Ti4CN3 (C2/m) by DFT-r2SCAN → density of states within about 0.2 eV of the Fermi energy 0.356 states/eV per atom
InAl3PAs3 (Pm), -2.4% uniaxial strain along [001] by PET-OMat-S (machine-learned potential) → volume per atom 24 Å³ per atom